First-principles data

Compound & Space group & System & Functional & Work function [eV] & experiment \\
\hline
(001) Au$_3$La$_3$Mg$_2$Sn surface & Amm2 & 2 Au termination above La & r²SCAN & 3.6 & - \\
(011) CaRuZn surface & Imma & Zn termination above Ca & r²SCAN & 3.4 & - \\
(110) B$_2$MnRh$_5$Sc$_2$ surface & P4/mbm & a half-occupied layer of Mn termination above ScRh$_2$ & r²SCAN & 3.9 & - \\
hcp Cd & P63/mmc & (10-10) surface, ending in Cd over Cd & r²SCAN & 4.1 & Cd (hcp, P63/mmc): work function = 4.08 eV \\
(100) EuRhSi$_3$ surface & I4mm & EuRhSi$_3$ termination above EuRhSi$_3$ & r²SCAN & 3.9 & - \\
(103) LaNi$_2$P$_2$ surface & I4/mmm & Ni termination above P & r²SCAN & 3.4 & - \\
(111) inverse perovskite AlCSc$_3$ surface & - & a half-occupied layer of C termination above Sc$_3$Al & r²SCAN & 4.3 & - \\
BaAu2SbAs & P21/m & (100) surface, ending in Sb over BaAuAs & r2SCAN+rVV10 & 4.0 & - \\
(100) C$_4$CoSc$_3$ surface & Immm & C4CoSc3 termination above C4CoSc3 & r²SCAN & 3.7 & - \\
(0001) B$_2$Ir$_3$Lu surface & P6/mmm & a half-occupied layer of Ir termination above LuB$_2$ & r²SCAN & 4.4 & - \\
(100) Ca$_5$In$_4$Mg surface & P4/mmm & 5 Ca termination above MgIn$_4$ & r²SCAN & 2.7 & - \\
Co4Ga & I4/m & (110) surface, ending in Co over Co, Co and Co & r²SCAN & 4.4 & - \\
(001) AlCo$_2$GaHf$_2$Ir$_2$ surface & P-4m2 & a half-occupied layer of CoIr termination above HfAl & r²SCAN & 4.2 & - \\
(001) HfN$_5$Zr$_5$ surface & C2/m & ZrN termination above ZrN and HfN & r²SCAN & 2.2 & - \\
(111) CdNdNi$_4$ surface & F-43m & a half-occupied layer of Cd termination above 3 Ni & r²SCAN & 4.2 & - \\
(100) HfRu$_2$Y surface & P4/mmm & a half-occupied layer of YHf termination above 2 Ru & r²SCAN & 3.1 & - \\
(110) In$_2$OY$_6$ surface & Fm-3m & a half-occupied layer of Y termination above Y$_2$In$_2$O & r²SCAN & 3.2 & - \\
(001) Ho$_2$Ni$_2$Pb surface & Cmmm & 2 Ho termination above Ni$_2$Pb & r²SCAN & 3.1 & - \\
(001) NO$_3$Zr$_8$ surface & C2/m & 2 Zr termination above 2 Zr and ON & r²SCAN & 3.4 & - \\
HfIrSn & P-62m & (0001) surface, ending in Hf3Ir over Ir2Sn3 & r²SCAN & 3.7 & - \\
(010) CuO$_8$W$_2$Yb surface & P2/c & 4 O termination above Yb & r²SCAN & 5.2 & - \\
(001) Pr$_3$Tl$_5$ surface & Cmcm & PrTl$_3$ termination above Tl & r²SCAN & 3.6 & - \\
(001) GaHfRh$_4$Zn$_2$ surface & P4/mmm & 2 Rh termination above HfZn & r²SCAN & 4.3 & - \\
(0001) As$_2$SiTi$_6$ surface & P-62m & Ti$_3$Si termination above Ti$_3$As$_2$ & r²SCAN & 3.4 & - \\